Simulation summary

- monoclinic ZnGa [C2/m]: r²SCAN imaginary dielectric function ε_2 (interband only) at 0.5 eV 110, imaginary dielectric function ε_2 (interband only) at 0.75 eV 80, imaginary dielectric function ε_2 (interband only) at 1 eV 56, imaginary dielectric function ε_2 (interband only) at 1.25 eV 44, imaginary dielectric function ε_2 (interband only) at 1.5 eV 37, imaginary dielectric function ε_2 (interband only) at 2 eV 37
- monoclinic Sc3Ag4Al2 [C2/m]: r²SCAN imaginary dielectric function ε_2 (interband only) at 3 eV 7.8, imaginary dielectric function ε_2 (interband only) at 5 eV 8.0
- tetragonal Y2Ni4InSn3 [P-4m2]: r²SCAN imaginary dielectric function ε_2 (interband only) at 0.5 eV 56, imaginary dielectric function ε_2 (interband only) at 0.75 eV 28, imaginary dielectric function ε_2 (interband only) at 1 eV 18, imaginary dielectric function ε_2 (interband only) at 1.25 eV 14, imaginary dielectric function ε_2 (interband only) at 1.5 eV 13, imaginary dielectric function ε_2 (interband only) at 2 eV 10
- orthorhombic SrCaSi3 [Cmcm]: r²SCAN imaginary dielectric function ε_2 (interband only) at 3 eV 13, imaginary dielectric function ε_2 (interband only) at 5 eV 7.7
- CuGeTe4 [C2/m]: r²SCAN+rVV10 imaginary dielectric function ε_2 (interband only) at 3 eV 7.3, imaginary dielectric function ε_2 (interband only) at 5 eV 4.2
- Y2Ir3CuP4 [P-4m2]: r²SCAN imaginary dielectric function ε_2 (interband only) at 0.5 eV 58, imaginary dielectric function ε_2 (interband only) at 0.75 eV 33, imaginary dielectric function ε_2 (interband only) at 1 eV 23, imaginary dielectric function ε_2 (interband only) at 1.25 eV 21, imaginary dielectric function ε_2 (interband only) at 1.5 eV 17, imaginary dielectric function ε_2 (interband only) at 2 eV 9.9
- orthorhombic La2Zn5Ga3 [Ibam]: r²SCAN imaginary dielectric function ε_2 (interband only) at 0.5 eV 53, imaginary dielectric function ε_2 (interband only) at 0.75 eV 28, imaginary dielectric function ε_2 (interband only) at 1 eV 22, imaginary dielectric function ε_2 (interband only) at 1.25 eV 25, imaginary dielectric function ε_2 (interband only) at 1.5 eV 21, imaginary dielectric function ε_2 (interband only) at 2 eV 23
- rhombohedral SrAg3Se3 [R-3]: r²SCAN+rVV10 imaginary dielectric function ε_2 (interband only) at 0.5 eV 23, imaginary dielectric function ε_2 (interband only) at 0.75 eV 9.5, imaginary dielectric function ε_2 (interband only) at 1 eV 4.2, imaginary dielectric function ε_2 (interband only) at 1.25 eV 2.2, imaginary dielectric function ε_2 (interband only) at 1.5 eV 0.93, imaginary dielectric function ε_2 (interband only) at 2 eV 0.09
- cubic Mg2Pd6B [Fm-3m]: r²SCAN imaginary dielectric function ε_2 (interband only) at 3 eV 8.5, imaginary dielectric function ε_2 (interband only) at 5 eV 4.9
- orthorhombic Ba2SrGe2 [Immm]: r²SCAN imaginary dielectric function ε_2 (interband only) at 3 eV 10, imaginary dielectric function ε_2 (interband only) at 5 eV 4.3
- ScMg2Zn3 [P4/mmm]: r²SCAN imaginary dielectric function ε_2 (interband only) at 0.5 eV 70, imaginary dielectric function ε_2 (interband only) at 0.75 eV 53, imaginary dielectric function ε_2 (interband only) at 1 eV 63, imaginary dielectric function ε_2 (interband only) at 1.25 eV 44, imaginary dielectric function ε_2 (interband only) at 1.5 eV 27, imaginary dielectric function ε_2 (interband only) at 2 eV 18
- YRhSn [Pnma]: r²SCAN imaginary dielectric function ε_2 (interband only) at 3 eV 12, imaginary dielectric function ε_2 (interband only) at 5 eV 8.3
- La6SnBi [P4/mmm]: r²SCAN imaginary dielectric function ε_2 (interband only) at 0.5 eV 62, imaginary dielectric function ε_2 (interband only) at 0.75 eV 56, imaginary dielectric function ε_2 (interband only) at 1 eV 50, imaginary dielectric function ε_2 (interband only) at 1.25 eV 28, imaginary dielectric function ε_2 (interband only) at 1.5 eV 17, imaginary dielectric function ε_2 (interband only) at 2 eV 16
- cubic La4MgRu [F-43m]: r²SCAN imaginary dielectric function ε_2 (interband only) at 3 eV 13, imaginary dielectric function ε_2 (interband only) at 5 eV 4.6
- tetragonal Ta3Nb2Fe2 [I4/mmm]: r²SCAN imaginary dielectric function ε_2 (interband only) at 3 eV 16, imaginary dielectric function ε_2 (interband only) at 5 eV 15
- hexagonal La2B3Br [P-6m2]: r²SCAN imaginary dielectric function ε_2 (interband only) at 0.5 eV 20, imaginary dielectric function ε_2 (interband only) at 0.75 eV 18, imaginary dielectric function ε_2 (interband only) at 1 eV 20, imaginary dielectric function ε_2 (interband only) at 1.25 eV 16, imaginary dielectric function ε_2 (interband only) at 1.5 eV 12, imaginary dielectric function ε_2 (interband only) at 2 eV 13